CsRbTe2 (space group Pmc2_1), (001) biaxial strain, ε∥ = +2%, ε⊥ = 0
functional: PET-OMat-S+D3(BJ) (machine-learned potential)
strain energy: 3.253 meV/atom
average in-plane normal stress (+ tensile, − compressive): 0.577 GPa

Zr2CoRh (space group P4/mmm)
functional: MACE-MPA-0 (machine-learned potential)
Hill-averaged shear modulus GH: 30.85 GPa
VRH Young's modulus: 86.29 GPa
C11: 183.9 GPa
C12: 119.2 GPa
C13: 123.5 GPa
C33: 173.3 GPa

Zn2Sn2As3Sb (space group C2)
functional: HISS
calculated direct band gap: 0.858 eV

GaAl2As2Sb (space group P3m1)
functional: TASK
average electron effective mass: 0.10 m_0